* bond-breaking step CH3CH2I* → CH3CHI* + H* on iodine-precovered rhodium (111), 5.0 I nm⁻², 1.01 nm² cell: optB88-vdW//rev-vdW-DF2 (remark: the same calculation in rev-vdW-DF2 missed its lab check on clean surfaces' barriers) activation barrier from the adsorbed reactant 1.10 eV, reverse activation barrier from the separately adsorbed products 0.75 eV, energy of the transition state relative to the gas-phase reactant 0.48 eV
* amorphous indium gallium zinc oxide with an atomic ratio of In:Ga:Zn = 1:4:1, Zn atom (neighbours O at 1.91, 1.97, 2.02 and 2.13 Å; nearest metal In at 3.09 Å; 1.99 Å from the defect) at an O vacancy (charge +2; the missing O was bonded to 2 Ga and 1 Zn; nearest metals Zn at 2.0 Å, Ga at 2.4 Å, Ga at 3.0 Å, Zn at 3.5 Å and In at 3.6 Å): r2SCAN ΔSCF (remark: not checked against measurements; a learned potential made the glass; without the cell's charged background, about 0.2 eV higher per unit of positive charge) core-level Zn 2p binding-energy shift (relative to its element's mean in the defect-free film) 0.49 eV
* diamond-cubic Ge, substitutional antimony impurity paired with an interstitial hydrogen atom, in its lowest form at each charge: DD-r2SCAN lowest principal value of the elastic dipole (positive if it expands the crystal) (charge 0) 6.1 eV, middle principal value of the elastic dipole (positive if it expands the crystal) (charge 0) 6.1 eV, highest principal value of the elastic dipole (positive if it expands the crystal) (charge 0) 9.4 eV
* reactant complex of the gas-phase ligand exchange Ni(acac)2 + Si2H6 → NiH(acac) + CH3C(O)CHC(CH3)OSiH2SiH3, triplet; acac: acetylacetonate: ωB97M-V//ωB97X-D3(BJ) (remark: not checked against measurements; a ground state's spin is unsure) enthalpy at 298 K relative to the separated reactants -25.2 kJ/mol
* C on Ga's site with added H near the interface of Al2O3 on GaN(0001), 3.3 Å into the GaN from interface 1, the Ga face, (0001), of GaN against Al2O3: HSE06 (remark: one site in one model; includes a wider rearrangement of the stack; an unsure charge correction; the passivant doesn't stay bonded at the defect; not checked against measurements) binding energy (positive if bound) relative to interstitial H 5.1 Å into the GaN (Fermi level at the VBM of GaN) 0.00 eV
* non-crystalline SiO2 with 4.1 F atoms per square nanometre, ligand transfer F* + HI → I* + HF, which hands I to a top Si atom (originally bonded to 3 O and 1 F), 1.45 nm² cell: r2SCAN+rVV10 (remark: one patch of a glass that a learned potential made; the surface is metastable, as it has a lower form) length of the new I-Si bond in the product 2.40 Å
* N at the Σ9 symmetric tilt GB in bcc W with boundary plane (114) and tilt axis [1-10], interstitial, 4.69 solute atoms per nm²: PBEsol + Landauer transport (remark: the same calculation in r2SCAN missed its lab check on pure metals' clean boundaries; the solute changed the boundary's structure; the functionals differ widely on the added resistance; may not be converged) specific resistance added to the clean boundary's 0.31 fΩ m², specific resistance 1.53 fΩ m², mean electron reflection probability 59.3 %, Landauer conductance per area 0.3869 ×10¹⁵ S/m²
* β-Si3N4(0001) with NH2 and NH coverages of 6.0 and 6.0 nm⁻², band of the N-H stretch of weakly hydrogen-bonded NH bonded to Hf and Si (one mode per cell) at the reacting site after the step N-Hf(NH2)(NMe2)2* + NH3 → N-Hf(NH2)2(NMe2)* + HNMe2 (earlier: Hf(NMe2)4 binds at N-H and loses NMe2 as HNMe2, then NH3 replaces the grafted group's NMe2 with NH2, releasing HNMe2), 1.5 nm² cell: rev-vdW-DF2 (remark: such values missed their lab check in r2SCAN+rVV10; the product may have lower forms) harmonic wavenumber 3433 cm-1
* reaction Co(EtCp)2* → Co(EtCp)* + (EtCp)* on Si-terminated CoSi2(111) precovered with 8.1 H per nm², 1.49 nm² cell: optB88-vdW//rev-vdW-DF2 (remark: the same calculation in rev-vdW-DF2 missed its lab check on clean surfaces' barriers; the layer has a lower arrangement that the search missed; the saddle is mainly another motion than the bond's breaking; it binds differently on the clean surface; the clean surface's value is doubtful) energy of the transition state less that on the clean surface, both relative to the gas -0.24 eV
* amorphous indium-gallium oxide (1:1 In:Ga), Ga atom (bonded to 5 O; 3.89 Å from the defect) at interstitial H (charge +1; as a hydroxyl; nearest metals Ga at 2.4 Å, Ga at 2.5 Å, In at 2.6 Å, In at 2.6 Å and In at 2.7 Å): r2SCAN (remark: not checked against measurements; a learned potential made the glass; without the cell's charged background, about 0.2 eV higher per unit of positive charge; with the core hole its sign may differ) initial-state Ga 1s binding-energy shift (relative to its element's mean in the defect-free film) 0.13 eV, initial-state Ga 1s binding-energy shift (relative to the same atom without the defect) -0.01 eV
* β-Ga2O3, carbon atom occupying an oxygen lattice site paired with an oxygen monovacancy, charge -1, spin 1/2, on the O site with 3 Ga at a mean 1.91 Å and the O site with 4 Ga at a mean 2.01 Å, about Cs symmetry, nucleus: O with 3 Ga at 1.83 to 1.95 Å, 3.53 Å from the atom with the most spin, mean of 2 alike: DD-PBE0 on HSE06 geometries (remark: this charge is never the stable one) isotropic ¹⁷O hyperfine coupling a -8.28 MHz, axial ¹⁷O hyperfine coupling b (A∥ = a + 2b) -1.44 MHz, quadrupole coupling eQVzz/h of ¹⁷O 5.94 MHz, net spin on the atom (in its Voronoi cell) 0.012 electrons
* water-induced splitting of the Si–N linkage of SiF3-NHSiH3 (a molecular model of silicon nitride) in aqueous media, 6 further explicit waters, in pure water, associative path: ωB97M-V/SMD//B3LYP-D4 (remark: this method missed its lab check) Gibbs energy of the reactant complex relative to the separated reactants (25 °C) 25.8 kJ/mol, Gibbs energy of the first intermediate relative to the separated reactants (adduct, 25 °C) 4.0 kJ/mol, Gibbs energy of the second transition state relative to the separated reactants (H transfer, 25 °C) 7.1 kJ/mol, Gibbs energy of the second intermediate relative to the separated reactants (adduct, 25 °C) -20.1 kJ/mol, Gibbs energy of the product complex relative to the separated reactants (25 °C) -45.3 kJ/mol
* amorphous Ga-Zn oxide (Ga:Zn = 1:2), O atom (of a hydroxyl; neighbours Zn at 2.08 Å (which has 4 O), Zn at 2.21 Å (3 O), Zn at 2.24 Å (5 O); H at 0.969 Å; 0.97 Å from the defect) at interstitial H (charge -1; as a hydroxyl; nearest metals Zn at 2.3 Å, Zn at 2.4 Å, Zn at 2.6 Å, Zn at 2.7 Å and Ga at 3.0 Å): LAK ΔSCF on r2SCAN geometries (remark: a learned potential made the glass; metals trap two of the electrons, and in HSE06 such forms are almost never as stable as charge +1; includes a lasting rearrangement of the glass; without the cell's charged background, about 0.2 eV higher per unit of positive charge) core-level O 1s binding-energy shift (relative to its element's mean in the defect-free film) 0.75 eV
* tetragonal SrTiO3(001) in a reconstructed, hydroxylated SrO-terminated form with OH shared between two Sr and lattice OH, after adsorption of 6.6 HF nm⁻², reaction HF(g) → HF(surface, split or whole), 1.21 nm² cell: r2SCAN+rVV10 (remark: not checked against measurements; a rebuilt layer, which a real surface needn't reach) mean reaction energy (from zero up to this coverage) -1.67 eV, mean reaction energy (from 5.0 per nm² up to this coverage) -1.55 eV
* reaction SiH2Cl2* → SiH2Cl* + Cl* on Ru/Si-terminated CsCl-type RuSi(110) with 6.2 CO per nm² preadsorbed, 0.97 nm² cell: optB88-vdW//rev-vdW-DF2 (remark: the same calculation in rev-vdW-DF2 missed its lab check on clean surfaces' barriers) activation barrier from the adsorbed reactant 0.92 eV, energy of the transition state relative to the gas-phase reactant -0.07 eV, energy of the transition state less that on the clean surface, both relative to the gas 0.57 eV
* first transition state in the aqueous cleavage of the B-O bond of B(OH)2-OSi(OH)3 (a cluster model of borosilicate glass) by OH⁻, 1 further explicit water, etchant at 1 mol/L, associative path; at this point: B-O forms and 2 H transfers: ωB97M-V/SMD//B3LYP-D4 B-O Wiberg bond order (bond to the leaving group) 0.80, intrinsic atomic orbital charge on the central B 0.90 e, intrinsic atomic orbital charge on the leaving O -0.93 e, B-O Wiberg bond order (forming bond) 0.56